Fe3Zn (Pm-3m, no. 221) by MACE-MPA-0 (machine-learned potential) → shear modulus (Hill average) 49.33 GPa, Young's modulus (Hill average) 133.6 GPa, elastic constant C11 175.0 GPa, elastic constant C12 141.5 GPa, elastic constant C44 97.71 GPa, Poisson's ratio (Hill average) 0.354